{"formula": "NaTh2P3", "sg": "Immm", "xc": "HSEsol", "formation energy from the elements [eV atom⁻¹]": -1.3}
{"formula": "Sr6P3N (31-42) surface", "sg": "R-3", "xc": "r²SCAN+rVV10", "γ_surf [J m-2]": 0.7}
{"formula": "RhTiCl7", "sg": "Pnnn", "xc": "r²SCAN+U", "total magnetic moment per atom [μ_B/atom]": 0.0}
{"formula": "LiScNiGe", "sg": "F-43m", "xc": "r²SCAN+rVV10", "total magnetic moment per atom [μ_B/atom]": 0.0}